First-principles data

At the rev-vdW-DF2 level, Sc-doped Rh(100) (one substitutional Sc in the topmost layer) (remark: this method missed its lab check on pure metals) shows a substitutional energy of Sc at the Rh site (μ_Sc and μ_Rh from the pure solids) of -2.77 eV and an E_seg (vs. equivalent site 3.7 Å deep, negative when this site is preferred) of -0.84 eV.
According to r2SCAN + Kubo-Greenwood on PBEsol geometries, randomly placed Br atoms on Ta sites in Ta in Im-3m (3.0 per 100 lattice sites, atoms at rest, averaged over directions) has a ρ_res of 23.0 micro-ohm cm and a specific residual resistivity of the defects ρ_0/c of 7.7 μΩ cm per % of sites.